In and La co-doped wurtzite AlN (16.7% and 16.7% of cation sites, respectively), zero pressure, one Al32In8La8N48 SQS / r²SCAN (remark: the same calculation in r2SCAN+rVV10 missed its lab check) / high-frequency dielectric constant perpendicular to the c axis 5.52 / ε_∞ parallel to c 5.62
wurtzite GaN with Li on 4.17% of the cation sites and Ta on 4.17% of the cation sites, stress-free, one quasi-random Ga44Li2Ta2N48 cell / r²SCAN (remark: the same calculation in r2SCAN+rVV10 missed its lab check) / high-frequency dielectric constant perpendicular to the c axis 5.49 / ε_∞ parallel to c 5.69